added sulfur atom in amorphous Ti35Al15N50, in one cell, at the most stable site, with nearby atoms Ti 2.35, Ti 2.39, Ti 2.45, Ti 2.50, Al 2.54, Ti 2.60 Å away, without zero-point energy by PBEsol on rescaled r²SCAN geometries (remark: not checked against measurements; a site's energy may be too low, if the glass itself settled; a most stable site has a host atom moved to another place, and a lower one may have been missed; a learned potential made the glass) → solution energy at the most stable site (per atom, from triplet S2 gas) -3.07 eV
added oxygen atom in amorphous Cu50Ta50, in one cell, at the most stable site, with nearby atoms Ta 2.12, Ta 2.15, Ta 2.17, Ta 2.24, Ta 2.25, Ta 2.31 Å away, without zero-point energy by DFT (r2SCAN) (remark: not checked against measurements; a learned potential made the glass) → solution energy at the most stable site (per atom, from triplet O2 gas) -4.16 eV
an extra F atom in amorphous Ru37Ta37N26, in one cell, at the most stable site, with nearby atoms Ta 2.21, Ta 2.22, N 2.53, Ta 2.55 Å away, without zero-point energy by DFT (r2SCAN) (remark: not checked against measurements; a learned potential made the glass) → solution energy at the most stable site (per atom, from F2 gas) -4.26 eV
added nitrogen atom in amorphous Ta4N, in one cell, at the most stable site, with nearby atoms Ta 2.14, Ta 2.15, Ta 2.18, Ta 2.20, Ta 2.27, Ta 2.30 Å away, without zero-point energy by RPBE on rescaled r²SCAN geometries (remark: not checked against measurements; a learned potential made the glass) → solution energy at the most stable site (per atom, from N2 gas) -2.11 eV